DFT results

At the MS2 level, GaB2NSb2 [P3m1, No. 156] shows a D(E) averaged from about 0.2 eV below to about 0.2 eV above EF of 0.080 states/eV per atom.
At the PBEsol level, SrMnZnP [P4/nmm, No. 129] shows a D(E) averaged from about 0.2 eV below to about 0.2 eV above EF of 0.547 states/eV per atom, a spin polarization near EF of -11.90 % and a maximum local spin moment of 1.444 μB.